DFT results

We ran DFT-r2SCAN on ordered Zr₀.₅Ti₀.₅Rh (Cmcm, orthorhombic) and found that its mean Bader charge on zirconium atoms is 1.60 e, its mean Bader charge on titanium atoms is 1.50 e and its mean Bader charge on rhodium atoms is -1.55 e.

When CdAuO₂ (P-1, triclinic) is calculated with DFT-r2SCAN, the mean Bader charge on cadmium atoms is 1.28 e, the mean Bader charge on gold atoms is 0.76 e and the mean Bader charge on oxygen atoms is -1.02 e.

We ran DFT-r2SCAN on MgIn₂Ga₂ (P4/mbm, tetragonal) and found that its mean Bader charge on magnesium atoms is 1.46 e, its mean Bader charge on indium atoms is -0.03 e and its mean Bader charge on gallium atoms is -0.70 e.

When Y₆Sc₂Mg (P4₂/mnm, tetragonal) is calculated with DFT-r2SCAN, the mean Bader charge on yttrium atoms is 0.54 e, the mean Bader charge on scandium atoms is -1.03 e and the mean Bader charge on magnesium atoms is -1.15 e.

We ran r2SCAN+rVV10 on Sr₆N₃I₂Cl (P-3m1, trigonal) and found that its mean Bader charge on strontium atoms is 1.42 e, its mean Bader charge on nitrogen atoms is -2.01 e, its mean Bader charge on iodine atoms is -0.82 e and its mean Bader charge on chlorine atoms is -0.87 e.

We ran DFT-r2SCAN on LaZnGa₄ (P6/mmm, hexagonal) and found that its mean Bader charge on lanthanum atoms is 1.39 e, its mean Bader charge on zinc atoms is 0.08 e and its mean Bader charge on gallium atoms is -0.37 e.

We ran r2SCAN+U on TlBaPuCl₆ (Cc, monoclinic) and found that its mean Bader charge on thallium atoms is 0.79 e, its mean Bader charge on barium atoms is 1.65 e, its mean Bader charge on plutonium atoms is 2.05 e and its mean Bader charge on chlorine atoms is -0.75 e.

We ran DFT-r2SCAN on YAuSn (P6₃mc, hexagonal) and found that its mean Bader charge on yttrium atoms is 1.71 e, its mean Bader charge on gold atoms is -1.39 e and its mean Bader charge on tin atoms is -0.32 e.

We ran DFT-r2SCAN on Sn₂OClF (Cmme, orthorhombic) and found that its mean Bader charge on tin atoms is 1.46 e, its mean Bader charge on oxygen atoms is -1.33 e, its mean Bader charge on chlorine atoms is -0.76 e and its mean Bader charge on fluorine atoms is -0.83 e.

We ran DFT-r2SCAN on PdAu₃Ga₃ (C2/m, monoclinic) and found that its mean Bader charge on palladium atoms is -0.40 e, its mean Bader charge on gold atoms is -0.52 e and its mean Bader charge on gallium atoms is 0.66 e.

When HfTaN₃ (Pnma, orthorhombic) is calculated with DFT-r2SCAN, the mean Bader charge on hafnium atoms is 2.40 e, the mean Bader charge on tantalum atoms is 2.60 e and the mean Bader charge on nitrogen atoms is -1.67 e.

We ran r2SCAN+rVV10 on C₁₆H₆O₁₀Ti₂ (I4₁22, tetragonal) and found that its mean Bader charge on titanium atoms is 2.38 e, its mean Bader charge on hydrogen atoms is 0.10 e, its mean Bader charge on carbon atoms is 0.42 e and its mean Bader charge on oxygen atoms is -1.21 e.

We ran DFT-r2SCAN on CuFe₂Se₄ (Fd-3m, cubic) and found that its mean Bader charge on copper atoms is 0.47 e, its mean Bader charge on iron atoms is 1.00 e and its mean Bader charge on selenium atoms is -0.62 e.

We ran r2SCAN+U on SrBiMn₂O₆ (Cm, monoclinic) and found that its mean Bader charge on strontium atoms is 1.63 e, its mean Bader charge on bismuth atoms is 1.94 e, its mean Bader charge on manganese atoms is 1.91 e and its mean Bader charge on oxygen atoms is -1.23 e.

We ran r2SCAN+rVV10 on HgNpGeI6 (P312) and found that its mean Bader charge on mercury atoms is 0.04 e, its mean Bader charge on neptunium atoms is 1.87 e, its mean Bader charge on germanium atoms is 0.76 e and its mean Bader charge on iodine atoms is -0.45 e.

When CrB-type SrGe (Cmcm) is calculated with DFT-r2SCAN, the mean Bader charge on strontium atoms is 1.31 e and the mean Bader charge on germanium atoms is -1.31 e.

When ordered Ta₀.₅Nb₀.₅ (Fd-3m, cubic) is calculated with DFT-r2SCAN, the mean Bader charge on tantalum atoms is -0.18 e and the mean Bader charge on niobium atoms is 0.18 e.

When Nb₄SnC₂As (P-6m2, hexagonal) is calculated with DFT-r2SCAN, the mean Bader charge on niobium atoms is 1.39 e, the mean Bader charge on tin atoms is -0.67 e, the mean Bader charge on carbon atoms is -1.88 e and the mean Bader charge on arsenic atoms is -1.12 e.

When Hf₂Ru₅InB₂ (P4/mbm, tetragonal) is calculated with DFT-r2SCAN, the mean Bader charge on hafnium atoms is 1.75 e, the mean Bader charge on ruthenium atoms is -0.64 e, the mean Bader charge on indium atoms is 0.35 e and the mean Bader charge on boron atoms is -0.32 e.

When LaSnBi (Cmcm, orthorhombic) is calculated with r2SCAN+rVV10, the mean Bader charge on lanthanum atoms is 1.43 e, the mean Bader charge on tin atoms is -0.89 e and the mean Bader charge on bismuth atoms is -0.54 e.

When mu-Mo₆Co₇ is calculated with DFT-r2SCAN, the mean Bader charge on molybdenum atoms is 0.35 e and the mean Bader charge on cobalt atoms is -0.30 e.

When Li4V5O10 (P1) is calculated with r2SCAN+U, the mean Bader charge on lithium atoms is 0.90 e, the mean Bader charge on vanadium atoms is 1.95 e and the mean Bader charge on oxygen atoms is -1.34 e.

We ran r2SCAN+rVV10 on Cs4PbGe3Br12 (Im-3m) and found that its mean Bader charge on cesium atoms is 0.87 e, its mean Bader charge on lead atoms is 1.15 e, its mean Bader charge on germanium atoms is 1.01 e and its mean Bader charge on bromine atoms is -0.64 e.

We ran DFT-r2SCAN on ZrPd₄Sn (Cmmm, orthorhombic) and found that its mean Bader charge on zirconium atoms is 1.75 e, its mean Bader charge on palladium atoms is -0.59 e and its mean Bader charge on tin atoms is 0.60 e.